DFT results

## strontium nitride bromide (#166)
PBE results
magnetic moment: 0.00 Bohr magnetons per atom

## K2GeSi (C2/c)
r2SCAN results
average volume per atom: 31.9 Å³/atom

## Er1 Ho1 N2 (#166)
HSE06 results
remark: 4f levels left out
computed energy gap: 0.91 eV

## Be1 F1 O3 P1 (#12)
r2SCAN+rVV10 results
magnetic moment: 0.00 Bohr magnetons per atom

## La2BiH3 (P-3m1)
r2SCAN results
E_f: -0.86 eV atom⁻¹

## Li2 O3 V1 (#2)
r2SCAN+U results
site magnetic moment (max.): 0.77 μB
saturation magnetisation μ_0M_s: 0.00 T
energy advantage of parallel spin alignment over the best alternative arrangement: -6 meV per magnetic atom

## BPH2F6 (P1)
r2SCAN+D4 results
average volume per atom: 11.5 Å³/atom

## RbLi2Ag2Br5 (C2)
r2SCAN results
ρ: 4.17 g/cc
signed distance to the hull of all other phases (positive above): 29 meV per atom
cohesive energy (E_coh): 2.88 eV atom⁻¹

## Li6 Nb1 S8 Ta1 (#216)
r2SCAN results
magnetic moment: 0.00 Bohr magnetons per atom

## Cd1 Rb2 S10 Si4 (#82)
r2SCAN+rVV10 results
average volume per atom: 27.9 Å³/atom

## Cu1 Ni2 O6 Te1 (#1)
r2SCAN results
computed energy gap: 0.86 eV

## Ge1 K1 Pd3 (#221)
a learned potential, on a structure that the potential relaxed and DFT didn't results
mean atomic volume of the structure optimised with a machine-learned potential and not with DFT: 20.97 Å³/atom
MLFF formation energy E_form of the MLFF-optimised structure without DFT re-optimisation: -0.006 eV atom⁻¹
energy relative to competing phases from a machine-learning potential, on a geometry optimized with the potential but not with DFT: 394 meV per atom

## Ag1 Br1 Hg1 S1 (#19)
r2SCAN+rVV10 results
ρ: 6.72 g/cc
signed distance to the hull of all other phases (positive above): 15 meV per atom
cohesive energy (E_coh): 2.46 eV atom⁻¹
measured: Ag1 Br1 Hg1 S1 (orthorhombic): density = 6.59 g/cm³ (X-ray density)

## Fe1 Hf2 (#227)
r2SCAN results
ρ: 12.47 g/cc
DOS at EF: 0.62 per eV per atom

## B3 Li2 N3 Se1 (#150)
r2SCAN results
bulk modulus B: 67 GPa

## Ag1 Cs2 Nb1 S4 (#70)
r2SCAN+rVV10 results
magnetic moment: 0.00 Bohr magnetons per atom